DFT results

Compound & Space group & Theory & E_f [eV/atom] \\
\hline
WRu2Pt & Cmcm & MACE-MPA-0 (machine-learned potential) & -0.2 \\